PtPdMn2 (C2/m); WC (remark: not the ground state); magnetic moment: 2.02 μB/atom
HfVSe$_2$Te$_2$, freestanding sheet; LDA; magnetic moment: 0.22 μB/atom